Calculated properties

Al₂AsP (space group P-4m2), (113) surface; r2SCAN+rVV10; surface energy 1.30 J/m2
Al₃Ta₂Hf₂ (space group P6/mmm), (10-12) surface; DFT-r2SCAN; surface energy 2.36 J/m2
Sc₅Se₂ (space group C2/c), (100) surface; DFT-r2SCAN; surface energy 1.07 J/m2
Nb₂TiZnO₈ (space group P2), (010) surface; DFT-r2SCAN; surface energy 1.12 J/m2